DFT results

| crystal | symmetry | system | theory | remark | result |
|---|---|---|---|---|---|
| α-GeSe | Pnma | interstitial Cu, in the growth that favours it most, with chemical potentials relative to the elements of -0.21 eV for Cu | r²SCAN+rVV10 with HSE06 band edges | a lower state may be missing; the defect may not keep this charge in a larger cell; not checked against measurements | formation energy in the +3 charge state with the Fermi level at the valence band maximum 0.93 eV; formation energy in the +2 charge state with the Fermi level at the valence band maximum 0.60 eV |
| diamond-cubic Ge | Fd-3m | Ta on Ge's site, in the growth that favours it most, with chemical potentials relative to the elements of -0.67 eV for Ta and 0 eV for Ge | r²SCAN with HSE06 band edges | an unsure finite-size correction; not checked against measurements | formation energy in the -1 charge state with the Fermi level at the valence band maximum 4.02 eV; formation energy in the -2 charge state with the Fermi level at the valence band maximum 5.71 eV; defect formation energy E^f for a mid-gap Fermi level 3.64 eV |
| HfZrO4 | P-1 | Ga on Hf's site, an ordered alloy, in the growth that favours it most, with chemical potentials relative to the elements of -3.57 eV for Ga and -9.21 eV for Hf | r²SCAN with HSE06 band edges | not checked against measurements | formation energy in the -1 charge state with the Fermi level at the valence band maximum 3.50 eV; defect formation energy E^f for a mid-gap Fermi level 0.81 eV |
| HfO2 | P42/nmc | C on O's site, in the growth that favours it most, with chemical potentials relative to the elements of 0 eV for C and -4.55 eV for O | r²SCAN with HSE06 band edges | an unsure finite-size correction; not checked against measurements | formation energy in the +6 charge state with the Fermi level at the valence band maximum -16.31 eV; defect formation energy E^f for a mid-gap Fermi level 2.79 eV |